Task: estimate the DFT (r2SCAN) result for the Sc6AsS3(001) surface (space group P2_1/m, No. 11).
Answer: surface formation energy 1.18 J m⁻²

Q: What does DFT (r2SCAN) give for the antiperovskite Mn3InN(100) surface (space group Pm-3m, No. 221)?
A: The surface formation energy is 1.00 J m⁻².

Q: What does r²SCAN+D4 give for the Ge3Te4(01-18) surface (space group R-3m, No. 166)?
A: The surface formation energy is 0.29 J m⁻².

Task: estimate the r²SCAN+rVV10 result for the defect chalcopyrite CdAl2Te4(101) surface (remark: may be polar).
Answer: surface formation energy 0.50 J m⁻²

Q: What does r²SCAN+rVV10 give for the ordered Mg0.8Zn0.2Te(11-23) surface (space group R3m, No. 160)?
A: The surface formation energy is 0.54 J m⁻².

Task: estimate the r²SCAN+rVV10 result for the CuMg2InSe4(010) surface (space group Cm, No. 8).
Answer: surface formation energy 0.56 J m⁻²

Task: estimate the DFT (r2SCAN) result for the RhCu8(411) surface (space group I4/mmm, No. 139).
Answer: surface formation energy 1.80 J m⁻²

Task: estimate the DFT (r2SCAN) result for the Ta2V3Si(20-21) surface (space group P6_3/mmc, No. 194).
Answer: surface formation energy 2.75 J m⁻²